DFT results

With r2SCAN+rVV10, we obtain for Cl-covered Si(111) at 2.6 Cl atoms/nm², starting from the clean (2×2) reconstruction with adatoms and rest atoms (surface unit cell of 1.53 nm²) (remark: a rebuilt layer, which a real surface needn't reach; from a provisional projection) an arithmetic mean of the Cl-Si ICOHP over added Cl atoms bonded to 1 Si of -6.91 eV and an ICOBI bond index of the Cl–Si bonds, averaged over added Cl with Si coordination number 1 of 0.87.